1. a free-standing (001) film of 6 cation layers cut from monoclinic (P21/c) Hf0.5Zr0.5O2, Hf and Zr in alternate planes, 2×1 cell, bare, doped with 2 Sm for Hf and 1 O vacancy per 53 Å² cell, dopants in the outermost cation layer at the face with the lower vacuum level before doping: r2SCAN on r2SCAN+rVV10 geometries (remark: the same calculation in r2SCAN+rVV10 missed its lab check; includes a rearrangement of a face with the dopants in the middle) segregation energy relative to the film centre, negative if favourable -0.795 eV per Sm